{"formula": "MgCdGe2P4", "sg": "I-4", "xc": "PBE", "hole eff. mass (directional harmonic avg.) [m_e]": 0.234, "enthalpy of mixing ΔH_mix from the I-42d end members MgGeP2 and CdGeP2 [meV per atom]": -1.865}
{"formula": "Be5CdO6", "sg": "Cm, monoclinic", "case": "point defect V_Be^0 (site 1 of 5), 36-atom supercell, elemental reference states", "xc": "PBEsol", "remark": "doubtful: it includes the strain energy of another functional's geometry", "E_f [eV]": 8.3}
{"formula": "AlB2-type NbB2", "case": "point defect V_Nb^0, supercell of 24 atoms, under niobium-rich conditions", "xc": "SCAN", "remark": "doubtful: it includes the strain energy of another functional's geometry", "E_f [eV]": 1.8}
{"formula": "wurtzite InP", "sg": "P63mc", "case": "(10-10) surface, 7.3 Å film", "xc": "HSE06@PBE", "CBM depth below vacuum [eV]": 3.9, "measured": "InP (F-43m): electron affinity = 4.4 eV (300 K)"}
{"formula": "C14 ZrMn2", "case": "(10-10) surface plane, d_slab = 8.4 Å", "xc": "PBEsol", "surface energy [J/m²]": 2.6}
{"formula": "Co2B", "sg": "I4/mcm, tetragonal", "xc": "MACE-MPA-0 (machine-learned potential)", "E_form [eV/atom]": -0.3}
{"formula": "NaScAg2As2", "sg": "P-62m, hexagonal", "xc": "PBE", "unit-cell edge length a [Å]": 6.990, "c [Å]": 8.587}
{"formula": "GeSb2Se2Te2", "sg": "R3m, rhombohedral", "case": "point defect S_Se (6-fold site), 1-in-8 replacement", "xc": "HSE06", "calculated maximum bandgap in the neighbourhood of the Fermi energy [eV]": 0.701, "calculated HOMO-LUMO gap [eV]": 0.701}